Computed values

Within r2SCAN+rVV10//rev-vdW-DF2, the reaction CH3CH2CHC* → CH3CHCHC* + H* on Ni/Si-terminated NiSi(010) (axes b < a < c) (remark: the same calculation in rev-vdW-DF2 missed its lab check) is found to have an activation energy from the adsorbed reactant of 0.78 eV.
Within RPBE, Cu diffusion along the (11-21)[1-100] symmetric tilt grain boundary in hcp Ru (remark: the same calculation in r2SCAN missed its lab check) is found to have a segregation energy relative to the most stable site in bulk Ru (negative = favourable) of -0.50 eV.
a free-standing Hf$_{0.5}$Zr$_{0.5}$O$_2$ slab (parent phase: polar orthorhombic Pca21, orientation: (001), cation layers: 6) (polar c axis, alternating Hf/Zr planes, F⁻ and H⁺ added to the positive and negative faces respectively, 1 of each per 26 Å² surface cell) was studied in r2SCAN+rVV10 (remark: not checked against measurements), where its average metal–oxygen bond distance for O bonded to 2 cations at the negatively poled surface equals 2.01 Å, its mean Bader charge q$_B$ of oxygen with 2 cation neighbours at the negatively polarised face equals -1.24 e, its average metal–oxygen bond distance for O bonded to 3 cations at the negatively poled surface equals 2.17 Å, its mean Bader charge q$_B$ of oxygen with 3 cation neighbours at the negatively polarised face equals -1.35 e, its mean metal–OH distance for OH bonded to 2 metal atoms at the negative polar face equals 2.18 Å and its average Bader charge of OH coordinated to 2 cations on the negatively polarized surface equals -0.68 e.
Within ωB97M-V//PBE0-D3(BJ), the gas-phase reaction [GaI]2 → 2 GaI is found to have a dissociation enthalpy (T = 298 K) of 65.1 kJ mol⁻¹, a ΔG$_{rxn}$ at 298 K and 1 bar of 28 kJ mol⁻¹, a ΔG$_{rxn}$ at 500 K and 1 bar of 1 kJ mol⁻¹ and a ΔG$_{rxn}$ at 700 K and 1 bar of -27 kJ mol⁻¹.